Calculations on Hf2ZrS6 (P-31m) with HSE06+D3(BJ) (remark: doubtful: it includes the strain energy of another functional's geometry) yield an energy relative to the composition-weighted average of HfS2 and ZrS2 in their P-3m1 forms of 0.628 meV/atom.